Calculations on the etch step (*N)2(*NH)Si(CH3) + HF(g) → (*N)2SiF(CH3)···*NH2 (HF adding across the Si-N back bond (to *NH)) on β-Si3N4(0001) slab capped with 6.0 NH2/nm² and 6.0 NH/nm² (computational cell spanning 1.50 nm² in the surface plane) with r2SCAN+rVV10 (remark: this method missed its lab check on barriers; a higher saddle may lie on the way) yield a forward barrier from the adsorbed state of 1.39 eV, a barrier height relative to the separated reactants of 0.61 eV and an energy barrier for the reverse reaction of 0.17 eV.
Calculations on the etch step (*Ge)(*GeH)(*Si)Si(OH) + HCl(g) → (*Ge)(*GeH)(*Si)SiCl + H2O(g) (HCl replacing OH) on Si0.5Ge0.5(100) surface with OH on the Si atom and H on the Ge atom of every dimer, on alternating sides of the dimer row (initial coordination shell of Si: O at 1.66 Å, Si at 2.36 Å, two Ge at 2.40 and 2.47 Å, rupture of the 1.66 Å bond, supercell area 1.22 nm²) with RPBE//r2SCAN+rVV10 (remark: r2SCAN+rVV10 missed its lab check on barriers; one random arrangement of the alloy) yield a forward barrier from the adsorbed state of 0.98 eV, a barrier height relative to the separated reactants of 0.83 eV and a backward barrier from the surface-bound products of 0.93 eV.
Calculations on the reaction Si-O + H2O → Si-OH + H-O of one molecule with one Si-O bond in densified SiO2 glass (at the bond with the lowest-energy activated complex found) with r2SCAN on r2SCAN+rVV10 geometries (remark: barely checked against measurements; the glass is a bond-switching model; probably about 0.2 eV too low, to judge by coupled cluster on molecules) yield an activation energy E_a from the lowest-energy pre-reaction state at the bond of 0.51 eV.
Calculations on the etch step (*Ge)2(*GeBr)GeBr + HBr(g) → (*Ge)(*GeBr)GeBr2 + *GeH (HBr breaking the Ge-Ge back bond) on Ge(100)(2×1) with two Br atoms per dimer (one on each Ge) (computational cell spanning 1.28 nm² in the surface plane) with HSE06-D3(BJ)//r2SCAN+rVV10 (remark: r2SCAN+rVV10 missed its lab check on barriers; a higher saddle may lie on the way; a lower path may exist) yield a forward barrier from the adsorbed state of 1.75 eV, a barrier height relative to the separated reactants of 1.52 eV, an energy barrier for the reverse reaction of 1.05 eV and an overall energy barrier (largest rise from any state to a later one) of 1.75 eV.